First-principles data

Task: estimate the PBEsol result for the (100) facet of O2 Ru1 (C2/m, no. 12) (thickness t = 13.8 Å).
Answer: density of states N(E) averaged over approximately EF ± 0.2 eV 0.580 states/eV per atom

Task: estimate the N12 result for the (110) facet of Cu3 In1 O2 (Cmce, no. 64) (thickness t = 4.6 Å).
Answer: conduction band minimum below the vacuum level 3.2 eV

Q: What does MS0 give for Hf1 Mo2 O8 (P-3m1, no. 164) (remark: doubtful: it includes the strain energy of another functional's geometry)?
A: The formation energy per atom is -2.5 eV per atom.

Task: estimate the PBEsol result for substitutional Ge on the Ga site (12-fold site) in Co1 Ga5 Sr1 (P4/mmm, no. 123) (1 out of 20).
Answer: substitution energy E_sub -0.1 eV